r2SCAN+D3(BJ)-ATM predicts that Cu2CdSiS2Te2 in C2 (+2% [001] uniaxial strain, lateral dimensions fixed) has a strain energy of 2.581 meV atom⁻¹ and a uniaxial stress σ (positive in tension) of 1.785 GPa.
PET-OMat-S (machine-learned potential) gives CaCoMnGe2 in I-4m2 (+1% biaxial strain in the (001) plane) a strain energy of 1.229 meV atom⁻¹ and an avg. in-plane stress (+ = tension) of 1.135 GPa.